{"compound": "tetragonal Au6InSn intermetallic", "space_group": "I4/mmm", "method": "r²SCAN", "Sn 5s orbital occupancy per atom": 1.7, "occupied Sn 5s band centre relative to EF [eV]": -6.94, "Sn 5p orbital occupancy per atom": 2.6, "occupied Sn 5p band centre relative to EF [eV]": -4.25}
{"compound": "Be4H7Br", "space_group": "Pmn21", "method": "HSE", "computed energy band gap [eV]": 6.43}
{"compound": "C4H9ClN2", "space_group": "C2/c", "method": "r²SCAN+rVV10", "average atomic basin volume of carbon from Bader analysis [Å3]": 8.6, "average atomic basin volume of hydrogen from Bader analysis [Å3]": 4.7, "average atomic basin volume of nitrogen from Bader analysis [Å3]": 16.6, "average atomic basin volume of chlorine from Bader analysis [Å3]": 32.3}
{"compound": "Ti3Ni4Sb4", "space_group": "I-42m", "method": "r²SCAN", "ab-plane hole mass [m₀]": 0.68, "c-axis hole effective mass [m₀]": 9.2}
{"compound": "monoclinic Bi2AlSe4Br", "space_group": "C2/m", "method": "r²SCAN+rVV10", "Vzz(Bi) [×10²¹ V/m²]": -17.2, "ηQ(Bi)": 0.62, "magnitude of e²qQ/h at the Bi site [MHz]": 176, "highest Bi NQR frequency [MHz]": 28.3, "Vzz(Al) [×10²¹ V/m²]": -1.46, "ηQ(Al)": 0.39}
{"compound": "Ti5MnCo4", "space_group": "P4/mmm", "method": "r²SCAN", "ωp [eV]": 3.62, "Fermi velocity vF (rms) [×10⁵ m/s]": 3.66, "ρλ [×10⁻¹⁶ Ω m²]": 14.7, "ħω_p,min [eV]": 2.90, "max. plasma freq. [eV]": 3.93, "resistivity–mean free path product along the best axis [×10⁻¹⁶ Ω m²]": 12.7}
{"compound": "Ba2SrCu2HgO6", "space_group": "P4/mmm", "method": "r²SCAN+U", "net spin moment [μB/atom]": 0.00}
{"compound": "tetragonal FrAuI2Cl", "space_group": "I4/mmm", "method": "r²SCAN+rVV10", "average volume per atom [Å3/atom]": 37.5}
{"compound": "hexagonal YScIr intermetallic", "space_group": "P-62m", "method": "r²SCAN", "reflectance at 450 nm [%]": 47, "reflectance at 550 nm [%]": 41, "reflectance at 633 nm [%]": 50, "reflectance at 650 nm [%]": 50}
{"compound": "tetragonal hafnium iron silicide (Hf4FeSi)", "space_group": "P4/mcc", "method": "r²SCAN", "magnitude of the Fe spin magnetic moment with spin-orbit coupling [μ_B]": 2.08, "net spin moment with SOC [μB per formula unit]": 0.90}
{"compound": "tetragonal Na2BeSiSe4", "space_group": "I-4", "method": "r²SCAN shifted to the HSE06 gap", "RI (long-wavelength limit)": 2.24, "electronic contribution to the dielectric constant": 5.01, "RI at 589 nm": 2.35, "double refraction at long wavelengths": 0.063, "Δn at 589 nm": 0.064, "reciprocal dispersive power": 16}
{"compound": "KBaI3", "space_group": "Cmcm", "method": "r²SCAN+rVV10", "energy above the convex hull [meV/atom]": 53, "cohesive energy of the solid [eV per atom]": 3.38, "D_calc [g/cc]": 3.98, "ΔEf with SOC [eV per atom]": -1.866}